Simulation summary

crystal	symmetry	method	result
CN$_{4}$Nb$_{4}$V	P$\bar{6}$m2	HSE06 hybrid DFT	V/N 10.3 Å3/atom
Cl$_{6}$Cs$_{2}$HgSn	R$\bar{3}$	DFT (PBEsol)	ε$_{s}$ 21.8